amorphous InGaZnO4 with a low mass density of 5.24 g cm⁻³, Ga atom (bonded to 5 O; to 4 O without the defect; 3.01 Å from the defect) at interstitial H (charge -1; as a hydroxyl; nearest metals In at 2.6 Å, Zn at 2.6 Å, Ga at 3.0 Å, Ga at 3.0 Å and Ga at 3.1 Å)
functional: DFT (r2SCAN)
remark: such values missed their lab check; a learned potential made the glass; metals trap two of the electrons, and in HSE06 such forms are almost never as stable as charge +1
C_Q (e²qQ/h) of ⁷¹Ga: -23.8 MHz
quadrupolar asymmetry: 0.41